Simulation summary

crystal, symmetry, system, functional, remark, result
TiP-type ZrAs, P63/mmc, "P substituting for As (site 1 of 2), 1 in 16", r²SCAN, -, ΔE_sub -0.7 eV
MoV₄Si₃, No. 140, -, vdW-DF2, -, density of electronic states g(E) within roughly 0.4 eV on either side of the Fermi level 0.817 states/eV per atom
Zr₂IrAuSn₂, No. 160, -, MACE-MPA-0 (machine-learned potential), -, formation energy from the elements -0.7 eV atom⁻¹
cubic ZnTe, -, "Sb incorporated on the Te sublattice, substituted fraction x = 1/16", LDA, -, a 5.999 Å; mean dopant-site bond length (CN = 4) 2.538 Å; ΔV_atom/V_atom -0.267 %
Sn₅Si₃, No. 215, -, optB88-vdW, -, K0 49 GPa
Nb₃Co₅Ni₃, No. 8, -, r²SCAN, -, total magnetic moment per atom 0.4 Bohr magnetons per atom
KCd4P3, R-3m, "Ag substituting for Cd (3-fold site), under -3% of biaxial strain in the (0001) plane, 25% Ag", PBE+D3(BJ), doubtful, total spin magnetic moment of the cell 0.284 Bohr magnetons; highest spin moment of any atom 0.154 Bohr magnetons
HfIrSi2, Pmn21, -, PBE, -, formation energy from the elements -0.6 eV atom⁻¹